First-principles data

## Pt5HgP (space group P4/mmm)
a learned potential, Reuss's bound at 300 K, on a structure that the potential relaxed and DFT didn't results
Reuss-averaged bulk modulus B_R at room temperature (ML potential): 222.4 GPa